When rhombohedral Li2Sr6SbAsO12 in R-3, No. 148 ((11-20) in-plane biaxial strain of -1.6%) is calculated with PBEsol (remark: doubtful), the mh* (harmonic average over directions) is 1.944 m_0.